DFT results

* amorphous In-Ga-O with In:Ga = 1:5, Ga atom (bonded to 5 O; 2.43 Å from the defect) at interstitial H (charge -1; as a hydroxyl; nearest metals Ga at 2.4 Å, In at 2.6 Å, Ga at 2.6 Å, Ga at 2.9 Å and In at 3.2 Å): HSE06 on r²SCAN geometries (remark: such values missed their lab check; a learned potential made the glass; metals trap two of the electrons, and in HSE06 such forms are almost never as stable as charge +1; includes a lasting rearrangement of the glass) ⁷¹Ga quadrupolar coupling constant C_Q 12.3 MHz
* m-HfO₂, Si–Sc complex (Si_Hf–Sc_Hf), charge 0, spin 1/2, about C1 symmetry, nucleus: Hf with 7 O at 2.03 to 2.25 Å, 2.21 Å from the atom with the most spin: HSE (remark: a lower, rearranged state exists; the isotropic part lacks core polarization) ¹⁷⁷Hf isotropic hyperfine parameter a_iso -22.2 MHz, dipolar ¹⁷⁷Hf hyperfine coupling constant T (A∥ = a_iso + 2T) -0.69 MHz
* (101) surface of α-cristobalite SiO₂ with 4.9 Q³ silanols/nm², band of the O-H stretch of weakly hydrogen-bonded OH bonded to Si (2 modes per cell) at the reacting site before the step O-HfCl3* + N2H4 → O-HfCl2(NHNH2)* + HCl (earlier: HfCl4 binds at O-H and loses Cl as HCl), simulation cell of 1.6 nm²: GGA-PBEsol mean length of the bonds involved in the stretch 0.978 Å
* clean Ge(100)-p(2×2) surface with asymmetric dimers, O atom (bonded to C; O-C 1.16 Å) of intact adsorbed dicobalt hexacarbonyl tert-butylacetylene, adsorbed at a surface density of 0.78 × 10¹⁴ per cm²: PBEsol ΔSCF on r²SCAN+rVV10 geometries (remark: not checked against measurements; partly dissociated, with a bond stretched by over 18%) core-level O 1s binding-energy shift (relative to O bonded to C in gaseous CCTBA) -2.52 eV
* oxidation of the Ge-Si bond in the SiGe cluster model GeH(SiH₃)₂-SiH₃ by aqueous peracetic acid, microsolvated by 3 additional waters, 1 mol/L etchant, concerted oxidation: ωB97M-V/SMD//B3LYP-D4 (remark: this method missed its lab check) ΔG_TS relative to separated reactants, Ge-O formation, Si-O formation, Ge-Si scission, O-O scission and transfer of 4 H, 25 °C 107.1 kJ/mol
* reaction Pt(CH3)3(Cp)* → Pt(cyclo[CCHCHCHCH])(CH3)3* + H* on Si-terminated PtSi(011) (axes b < a < c) precovered with 5.7 I per nm², A = 1.58 nm²: RPBE//rev-vdW-DF2 (remark: the layer rearranges into a higher form than its reference, and a lower one may exist; it binds differently on the clean surface) ΔE_TS relative to the clean surface (gas-phase reference for both) 2.58 eV
* GaN(0001) with co-adsorbed H on surrounding sites, reaction N2H4(g) + CH3* → N2H3* + CH4(g) (exchange with a surface group; the molecule's H atom bonds to the surface group's C atom, and the rest of the molecule stays on the surface) at a surface Ga atom, three out of four top-layer atoms carry H, as does an Ga next to the site, 1.05 nm² simulation cell: r²SCAN+rVV10 (remark: not checked against measurements) ΔE_ads before reaction (negative if bound) -2.34 eV, overall reaction energy, from separated reactants to separated products -1.55 eV, ΔE_rxn from the separated reactants to the adsorbed products, prior to desorption -1.91 eV, desorption energy of the gaseous product 0.36 eV
* O vacancy near the interface of SiO₂ with the polar basal-plane faces of 4H-SiC, model 3, 0.6 Å into the amorphous SiO2 from interface 2, the C face, (000-1), of 4H-SiC against SiO2, at a site bonded to 1 C + 1 Si: HSE (remark: one site in one model) spin-only total magnetic moment of the supercell, charge state +1 1 μB, min. C-Si distance across vacancy (charge state +1) 3.75 Å, largest Hirshfeld atomic magnetic moment, on C, in charge state +1 0.60 μB